Simulation summary

## Fe₂Pd₇Pt₃ (space group C2/m), +1.8% [010]/[100] shear strain
MACE-MPA-0 (machine-learned potential) results
energy relative to the unstrained cell: 1.279 meV/atom
shear stress: 1.512 GPa

## Bi₂Cs₂Lu₂S (space group I4/mmm), [100] axis strained uniaxially by +1.6%
PET-OMat-S (machine-learned potential) results
energy relative to the unstrained cell: 2.242 meV/atom
uniaxial stress, positive in tension: 1.133 GPa